r2SCAN (VASP, relaxed, cutoff ev: 400) predicts that Si₀.₅Ge₀.₅ contacted by an amorphous Ti₀.₅₀(Si,Ge)0.50 film incorporating carbon on silicon site 6 (adjacent to 4 Ti, 1 Ge and 1 Si, sample 12) has a bulk-to-site segregation energy of -0.752 eV, an electron injection barrier shift of -0.0468 eV and an excess volume introduced by the dopant of -11.2 Å³.
LDA (CP2K, unrelaxed, minimal basis) gives a Σ19(331) grain boundary in Rh with F for its roomy atom and F for its tight atom a grain boundary specific resistivity of 0.8136 fΩ m².
PET-MAD (a learned potential, grain ang: 16, relaxed ang: 12) gives a vacancy-containing (112̄4) GB in Ru (tight site vacant) a segregation energy normalised per defect of -0.952 eV, a specific grain-boundary energy of 2.32 J m-2 and a GB expansion e_GB of 0.329 Å.
r2SCAN predicts that Sn for Si in plane 3 (site 3, with 4 Si as neighbours) at a contact of amorphous Co0.50Si0.50 on Si, sample 2 has an excess volume introduced by the dopant of 7.16 Å³, an energy retained once the dopant has been removed of -4e-05 eV and a magnitude of the residual volume change after removing the dopant of 0.0055 Å³.
HSE06 (CP2K, on relaxed structures) gives the sulfur jump along Si(IV)-O-Si(IV) in amorphous SiO₂ model A (across bridge 28, Si-O-Si bond angle of 140°) a net energy change on hopping of 0.231 eV and an E_m of 0.753 eV.
BEEF-vdW (Quantum ESPRESSO) gives oxygen on the (111) face of nickel with a layer of cobalt just beneath the top atomic layer an O adsorption energy at 1/4 ML coverage of -2.02 eV, an adsorption energy of oxygen on increasing the coverage from 1/4 to 1/2 ML of -1.04 eV, a ΔE_ads(O, 1/2 → 1 ML) of 0.53 eV and a wavenumber of the perpendicular mode of adsorbed O at 1/4 ML of 490 1/cm.
PET-MAD (a learned potential) gives the Σ17(410) boundary in copper (second structure) with a host atom missing from the high-free-volume site a segregation energy normalised per defect of -1.61 eV, a specific grain-boundary energy of 0.958 J m-2 and a GB expansion e_GB of 0.256 Å.
BEEF-vdW (VASP) gives O on Pd(111) exposed to 30 L O₂ at 700 K a chemisorption energy of the last oxygen atoms added of -1.22 eV and an integral adsorption energy per O atom of -1.24 eV.
r2SCAN predicts that the S-doped Cu Σ17(410) grain boundary (tight substitutional site) has a segregation energy normalised per defect of -0.975 eV, a specific grain-boundary energy of 0.387 J m-2, a GB expansion e_GB of 0.839 Å and a grain boundary specific resistivity of 0.6338 fΩ m².
HSE06 predicts that N migration along the O-Si⁴⁺-O path in amorphous SiO₂ (model C, around site 33, Si-O-Si angles 126° and 155°) has an E_form vs. the atom in crystalline Si of 2.72 eV, a net energy change on hopping of 0.375 eV and an E_m of 2.47 eV.
r2SCAN (VASP) gives O₂ on Re(0001) capped with one atomic layer of Pd at 1/4 ML O coverage a barrier to O₂ dissociation of 1.1 eV, an energy change on dissociative chemisorption of O₂ of -0.0879 eV and a Φ before O₂ adsorption of 5.99 eV.
PET-MAD (a learned potential) gives oxygen on a monolayer of Ru on Pt(111) an O adsorption energy at 1/4 ML coverage of -4.22 eV, an adsorption energy of oxygen on increasing the coverage from 1/4 to 1/2 ML of -3.57 eV, a ΔE_ads(O, 1/2 → 1 ML) of -2.72 eV and a wavenumber of the perpendicular mode of adsorbed O at 1/4 ML of 488 1/cm.